First-principles data

Within r²SCAN on r²SCAN+rVV10 geometries, an O atom (bonded to C and Si, and to Hf of the surface; one of 2 alike) of intact adsorbed Si(OEt)4 on HfO2(-111) (monoclinic, fluorinated, F coverage 18.3 nm⁻²) (coverage 0.76 per nm²) (remark: the surface is metastable, as it has a lower form; a bond of the surface opens) is found to have an atoms-in-molecules (AIM) charge on O in the ground state of -1.37 e, a final-state Bader charge of O, including the core-hole charge of -0.80 e, a ΔN_Bader of the adsorbate (core-hole state minus ground state, overestimates charge transfer) of 0.11 and a CLS_max − CLS_min for O 1s over like atoms (initial state) of 0.11 eV.
An Y–O defect pair (Y_{La}–O_{i}) in hexagonal La2O3 (charge 0, on the O site with 6 La at 2.73 Å, atom: O with 1 O at 1.46 Å, 1 Y at 2.32 Å and 3 La at 2.49 to 3.12 Å, part of the defect) was studied in r2SCAN, where its QTAIM atomic charge of O in the ground state equals -0.77 e.